First-principles data

r²SCAN+rVV10 predicts that the Mo(110)/wz-Al0.67Sc0.33N(0001)/Mo(110) heterostructure under short-circuit conditions (8 cation planes thick, ordered alloy with zigzag chains of the rarer cation, bcc Mo strained to fit the film, abrupt single-domain model, with 1/3 N removed and 1/3 O added for each outermost cation at its top interface, polarized toward the top interface, planes counted from the interface that the polarization points away from) (remark: not checked against measurements) has a mean cation Bader charge in cation plane 7 of 2.23 e and a mean cation Bader charge in cation plane 8 of 1.90 e.
HSE06 predicts that the point defect Os(Ti) in antiferrodistortive SrTiO3 (charge -1, spin 1/2, about C4h symmetry, nucleus: Ti with 6 O at 1.90 to 1.99 Å, 3.89 Å from the atom with the most spin, mean of 4 alike) (remark: some of the distortion may be the host's own) has a net spin on the atom (in its Voronoi cell) of 0.004 electrons and a net d spin on the atom (in its PAW sphere) of 0.004 electrons.
r2SCAN gives an In atom (bonded to 6 O; 3.56 Å from the defect) at an O vacancy holding one H (charge -1; as H on metal; the missing O was bonded to 2 In and 1 Ga; nearest metals Ga at 1.6 Å, In at 1.6 Å, In at 2.8 Å, Ga at 3.2 Å and Zn at 3.5 Å) in amorphous multicomponent oxide with In, Ga and Zn cations in a mole ratio of 2:1:2 (remark: not checked against measurements; a learned potential made the glass; it may ionize in a larger cell; metals trap two of the electrons, and in HSE06 such forms are almost never as stable as charge +1; without the cell's charged background, about 0.2 eV higher per unit of positive charge; with the core hole its sign may differ) an initial-state In 1s binding-energy shift (relative to its element's mean in the defect-free film) of -0.02 eV and an initial-state In 1s binding-energy shift (relative to the same atom without the defect) of 0.05 eV.
r²SCAN-D4//ωB97X-D3(BJ) predicts that the ligand-exchange pathway from RuH(O)F3 + AlH3 to RuH2(O)F2 + AlH2F in the gas phase (remark: not checked against measurements; a species has a lower, rearranged form) has a reaction enthalpy at 298 K of -204.4 kJ/mol.
rev-vdW-DF2//r²SCAN+rVV10 predicts that the reaction Si* + F* + H2O(g) → Si(OH)* + HF(g) at a top Si atom (originally bonded to 3 N and 1 F) on β-Si3N4(0001) facet functionalized with F at 6.0/nm² and NH at 6.0/nm² (A = 1.50 nm² per surface cell) (remark: not checked against measurements) has a reaction energy of the ligand's uptake of 0.39 eV.
RPBE//rev-vdW-DF2 predicts that the reaction NH3* + I* → NH2* + HI* on Mo(110) precovered with 6.2 I per nm² (1.12 nm² cell) (remark: not checked against measurements) has a reaction energy (each species adsorbed separately) of 1.63 eV.
r²SCAN+rVV10//rev-vdW-DF2 gives the formation of CHOH* and O* from HCOOH* on the Ir(111) slab with EtCp preadsorbed at a surface density of 1.9 nm⁻² (lateral cell area: 1.61 nm²) (remark: not checked against measurements) a reaction energy (each species adsorbed separately) of 0.03 eV.
ωB97M-V/SMD//B3LYP-D4 with no outer waters gives aqueous [Ru(HSO4)(H2O)5]⁺ (octahedral, singlet, ligand bound by 1 sulfuryl O, protonated at sulfuryl O; ligand, in any protonation state: sulfate) an intrinsic atomic orbital charge on Ru of 0.93 e, an intrinsic atomic orbital charge on the hydrogen sulfate ligand of -0.81 e, a mean intrinsic atomic orbital charge per water ligand of 0.18 e and an intrinsic atomic orbital charge on the most positive H of 0.446 e.